DFT results

the gas-phase EI fragmentation pathway HOCH2CH2OH + e⁻ → HOCHCH2OH + H⁺ + 2e⁻ (parent molecule: ethylene glycol) was studied in ωB97M-V//ωB97X-D3(BJ), where its thermochemical threshold energy at 0 K equals 17.42 eV. An O vacancy holding one H (charge 0; with one electron trapped on metals) in amorphous In-Ga-Zn oxide (In:Ga:Zn = 1:3:2) was studied in HSE06 on r2SCAN geometries (remark: not checked against measurements; a learned potential made the glass; such forms are almost never the stable ones; some sites may ionize in a larger cell), where its standard deviation of the whole ESR pattern from In, Ga and H hyperfine splittings (mean over 18 sites) equals 144.8 mT, its standard deviation of the whole ESR pattern from In, Ga and H hyperfine splittings (lowest of 18 sites) equals 50.6 mT, its standard deviation of the whole ESR pattern from In, Ga and H hyperfine splittings (highest of 18 sites) equals 492.1 mT and its scatter (1σ) of the standard deviation of the whole ESR pattern from In, Ga and H hyperfine splittings (over 18 sites) equals 110.4 mT. Arsenic at a substitutional gallium site at the extrinsic stacking fault on the (111) plane in gallium monoarsenide (GaAs) (space group F-43m) (charge state 0) was studied in PBEsol on rescaled r2SCAN geometries (VASP) (remark: not checked against measurements), where its segregation energy (on the site nearest the fault plane, negative if bound) equals -0.111 eV and its segregation energy (on the lowest site near the fault, negative if bound) equals -0.111 eV. Within r2SCAN+rVV10, TiO2:Hf (rutile, 3 Hf_Ti in 8 f.u.) (one quasi-random cell, stress-free, space group Imm2) (remark: not checked against measurements) is found to have an effective coordination number of Hf of 6, a largest displacement of Hf from its ideal site of 0.06 Å and a largest displacement of O from its ideal site of 0.13 Å.